{"formula": "C8H32N4O16P4", "sg": "No. 82", "case": "at 2 GPa", "xc": "HSE06+D3(BJ)", "remark": "doubtful", "hole effective mass mh* harmonically averaged over directions [mₑ]": 7.056}
{"formula": "C6H22Br4N2Sn", "sg": "No. 2", "case": "at 1 GPa", "xc": "rVV10", "hole effective mass mh* harmonically averaged over directions [mₑ]": 2.026}
{"formula": "Cs2Rb2NiPdSe4", "sg": "Pmm2", "xc": "r2SCAN+rVV10", "remark": "doubtful", "hole effective mass mh* harmonically averaged over directions [mₑ]": 2.237}
{"formula": "zinc-blende MgSe", "case": "+1.12% shear, axes [001] and [110]", "xc": "PBEsol+D3", "hole effective mass mh* harmonically averaged over directions [mₑ]": 0.505, "E_strained − E_unstrained [meV/atom]": 0.237, "tangential stress [GPa]": 0.250}
{"formula": "C5H12Se4", "sg": "I-4", "xc": "rVV10", "remark": "doubtful", "hole effective mass mh* harmonically averaged over directions [mₑ]": 3.458}
{"formula": "Al3 Cu3 S5 Se1", "sg": "No. 157", "case": "constrained to the Sc3Cu3SeS5 lattice", "xc": "r2SCAN+D3(BJ)", "hole effective mass mh* harmonically averaged over directions [mₑ]": 1.284}
{"formula": "NaCdBr3", "sg": "R-3", "xc": "HLE17", "remark": "doubtful", "hole effective mass mh* harmonically averaged over directions [mₑ]": 2.069}
{"formula": "Al2 As3 In3 Sb2", "sg": "No. 44", "xc": "DFT-r2SCAN", "hole effective mass mh* harmonically averaged over directions [mₑ]": 0.095}
{"formula": "C", "sg": "No. 12", "case": "uniaxially strained by +1% along [100], zero transverse strain", "experiment": "unstrained C (diamond, Fd-3m): hole mass 1.1 m_e (300 K)", "xc": "SCC-DFTB (tight binding)", "hole effective mass mh* harmonically averaged over directions [mₑ]": 0.720}
{"formula": "K2SI3Br3", "sg": "Fmm2", "xc": "DFT-HSE06", "remark": "doubtful", "hole effective mass mh* harmonically averaged over directions [mₑ]": 0.827}
{"formula": "C8H6N2O2S4", "sg": "No. 2", "case": "at 6 GPa", "xc": "r2SCAN+D3(BJ)", "hole effective mass mh* harmonically averaged over directions [mₑ]": 0.366}
{"formula": "Al2 K2 S3 Te1", "sg": "No. 5", "xc": "MGGAC", "remark": "doubtful", "hole effective mass mh* harmonically averaged over directions [mₑ]": 1.720}